First-principles data

r2SCAN+rVV10 gives Hg2CdZnS4 (mercury cadmium zinc sulfide) (I-42m, tetragonal) a heat of formation of -0.5 eV per atom. PBE0 gives Sr2HfO4 (strontium hafnium oxide) (P4_2/ncm, tetragonal) a heat of formation of -3.3 eV per atom. r2SCAN gives Gd3GaS6 (gadolinium gallium sulfide) (Cmc2_1, orthorhombic) a heat of formation of -2.0 eV per atom. LDA gives Rb3Ga2As2 (rubidium gallium arsenide) (Immm, orthorhombic) a heat of formation of -0.4 eV per atom. r2SCAN+rVV10 predicts that SrZnSbF (P4/nmm, tetragonal) has a heat of formation of -2.0 eV per atom. r2SCAN gives ordered Mg0.2Zn0.8Te (I-4, tetragonal) a heat of formation of -0.7 eV per atom. r2SCAN gives CsTlPb (Cm) a heat of formation of -0.3 eV per atom. r2SCAN predicts that intermetallic YZrPt6 (P4/mmm, tetragonal) has a heat of formation of -1.1 eV per atom. r2SCANh predicts that La2CoGaO6 (R-3) has a heat of formation of -2.8 eV per atom. r2SCAN+rVV10 predicts that Ba2ZrS4 (barium zirconium sulfide) (P4_2/ncm, tetragonal) has a heat of formation of -2.2 eV per atom. r2SCAN predicts that intermetallic Sc3TaRu3 (R3m, rhombohedral) has a heat of formation of -0.5 eV per atom. r2SCAN predicts that NiPd2Te2 (nickel palladium telluride) (Ibam, orthorhombic) has a heat of formation of -0.3 eV per atom.